Within DD-PBE0 on HSE06 geometries, Lu on Hf's site next to interstitial Cu in monoclinic HfO2 (P21/c) (charge +1, spin 1/2, about C1 symmetry, nucleus: O with 1 Cu at 1.92 Å and 3 Hf at 2.14 to 2.21 Å, 1.92 Å from the atom with the most spin) is found to have an isotropic ¹⁷O hyperfine coupling a of -39.8 MHz, an axial ¹⁷O hyperfine coupling b (A∥ = a + 2b) of -16.7 MHz, a quadrupole coupling eQVzz/h of ¹⁷O of -3.25 MHz and a net spin on the atom (in its Voronoi cell) of 0.093 electrons. Within r2SCAN on HSE06 geometries, a nearest-neighbor Ge$_\text{Al}$–Y$_\text{Al}$ pair in corundum (aluminum oxide) (charge 0, spin 1/2, about C3 symmetry, nucleus: O with 4 Al at 1.83 to 1.99 Å, 4.19 Å from the atom with the most spin, mean of 3 alike) (remark: this charge is never the stable one; in a test radical the isotropic part was over 25% off the all-electron value) is found to have an isotropic ¹⁷O hyperfine coupling a of -6.07 MHz and an axial ¹⁷O hyperfine coupling b (A∥ = a + 2b) of -0.81 MHz.